## N4W3Zr (P3m1, trigonal)
PBE results
density: 11.42 g/cm³
mean distance to the nearest neighbour: 1.994 Å
lattice constant a: 3.067 Å
lattice constant c: 12.48 Å
mean distance from the Zr site to its 4 nearest neighbours: 2.109 Å

## CaO6PbV2 (P4/mmm, tetragonal)
PBE results
density: 6.462 g/cm³
mean distance to the nearest neighbour: 2.069 Å
lattice constant a: 3.850 Å
lattice constant c: 7.718 Å
mean distance from the Pb site to its 12 nearest neighbours: 2.766 Å

## C4Mo3Ta (Cmmm, orthorhombic)
PBE results
density: 10.09 g/cm³
mean distance to the nearest neighbour: 2.196 Å
lattice constant a: 6.203 Å
lattice constant b: 8.803 Å
lattice constant c: 3.116 Å
mean distance from the Mo site to its 6 nearest neighbours: 2.197 Å

## ordered MgS0.5Te0.5 (P63mc, hexagonal)
PBEsol results
density: 3.146 g/cm³
mean distance to the nearest neighbour: 2.532 Å
lattice constant a: 4.277 Å
lattice constant c: 13.88 Å
mean distance from the Mg site to its 4 nearest neighbours: 2.623 Å

## Ru3W (Pmmm, orthorhombic)
PBEsol results
density: 14.49 g/cm³
mean distance to the nearest neighbour: 2.671 Å
lattice constant a: 2.714 Å
lattice constant b: 3.781 Å
lattice constant c: 5.440 Å
mean distance from the Ru site to its 8 nearest neighbours: 2.684 Å

## CdSSeZn (P-6m2, hexagonal)
rev-vdW-DF2 results
density: 4.540 g/cm³
mean distance to the nearest neighbour: 2.475 Å
lattice constant a: 4.139 Å
lattice constant c: 14.24 Å
mean distance from the Cd site to its 3 nearest neighbours: 2.467 Å

## Al6Cu5Rh (Pmmm, orthorhombic)
r²SCAN results
density: 6.218 g/cm³
mean distance to the nearest neighbour: 2.556 Å

## PdRuSi6Ti (P3m1, trigonal)
LDA results
density: 5.142 g/cm³
mean distance to the nearest neighbour: 2.436 Å
lattice constant a: 3.718 Å
lattice constant c: 11.44 Å
mean distance from the Ti site to its 8 nearest neighbours: 2.615 Å